crystal & symmetry & experimental value & functional & remark & formation energy [eV/atom] \\
\hline
Ga$_{5}$P$_{2}$As$_{2}$Sb & I$\bar{4}$m2 & - & r2SCAN+rVV10 & doubtful: it includes the strain energy of another functional's geometry & -0.4 \\
FeNbSe4 & P-6m2 & - & rev-vdW-DF2 & - & -0.6 \\
NbNiP & Pnma & - & DFT (PBE) & - & -0.8 \\
PbSrSn2O6 & I-42m & - & revPBE & doubtful: it includes the strain energy of another functional's geometry & -1.6 \\
AgNiSn2 & P-3m1 & - & revTPSS & doubtful: it includes the strain energy of another functional's geometry & -0.2 \\
TaTiCo$_{6}$ & P$\bar{6}$m2 & - & DFT (PBEsol) & - & -0.3 \\
SiCO$_{4}$ & Cmmm & - & SCAN & doubtful: it includes the strain energy of another functional's geometry & -1.1 \\
Co$_{2}$PdSi$_{6}$ & Immm & - & RPBE & doubtful: it includes the strain energy of another functional's geometry & -0.3 \\
BaSrTi2S6 & P-6m2 & - & DFT (PBE) & - & -1.6 \\
ordered Ga$_{0.5}$Al$_{0.5}$P & R3m & - & PBE+SOC & doubtful: it includes the strain energy of another functional's geometry & -0.5 \\
HfVTiN$_{3}$ & P3m1 & - & PET-OMat-S (machine-learned potential) & - & -1.5 \\
4H-silicon carbide & - & formation enthalpy = -66.6 kJ/mol (4H) & r2SCAN meta-GGA & doubtful: it includes the strain energy of another functional's geometry & -0.4 \\
LaFeS$_{3}$ & Pm$\bar{3}$m & - & DFT-LDA & - & -1.3 \\
ordered MgS$_{0.4}$Se$_{0.6}$ & I$\bar{4}$m2 & - & DFT (PBE) & - & -1.3 \\
Ag$_{2}$CrFeO$_{4}$ & C2 & - & PBE+U & - & -1.5 \\
Ba$_{2}$ZrPbO$_{6}$ & I4/m & - & r2SCAN meta-GGA & - & -2.8 \\
Ni$_{2}$Mn$_{3}$O$_{8}$ & Cmce & - & PBE+U & - & -1.6 \\
BaCu & Pm$\bar{3}$m & - & r2SCAN+D4 & doubtful: it includes the strain energy of another functional's geometry & 0.2 \\
HgZnAsI & P3m1 & - & PBE+D3(BJ) & - & -0.2 \\
Mn$_{3}$CuAs$_{2}$ & Pnma & - & DFT (PBE) & - & -0.1 \\
HfZr$_{2}$TiS$_{8}$ & P$\bar{4}$m2 & - & DFT (PBEsol) & doubtful: it includes the strain energy of another functional's geometry & -1.3 \\
ordered Hf$_{0.25}$Zr$_{0.75}$O$_{2}$ & Amm2 & - & DFT (PBE) & - & -3.4 \\
ordered Ta$_{0.75}$Nb$_{0.25}$Al$_{2}$ & P3m1 & - & DFT (PBEsol) & - & -0.2 \\
Hg$_{2}$NiF$_{4}$ & Imma & - & PBE+U & - & -1.7 \\
CoPtGeSi & Pm & - & WC & doubtful: it includes the strain energy of another functional's geometry & -0.5 \\
MgSnO$_{2}$ & P4mm & - & rev-vdW-DF2 & - & -2.0 \\
TaTiO$_{4}$ & Cmmm & - & r2SCAN+rVV10 & doubtful: it includes the strain energy of another functional's geometry & -3.2 \\
NaAg$_{3}$I$_{4}$ & P$\bar{4}$3m & - & PET-OMat-S (machine-learned potential) & - & -0.6 \\
SnGeS$_{2}$Se$_{2}$ & P2/m & - & DFT-LDA & doubtful: it includes the strain energy of another functional's geometry & -0.3 \\
Sr2MgWO6 & P4/mbm & - & PW91 & doubtful: it includes the strain energy of another functional's geometry & -2.6 \\
Ti$_{2}$TaNi$_{3}$Ge$_{3}$ & Amm2 & - & PET-OMat-S (machine-learned potential) & - & -0.5 \\
La$_{3}$Si$_{7}$ & Cmmm & - & PET-MAD-S 1.6 (machine-learned potential) & - & -0.4 \\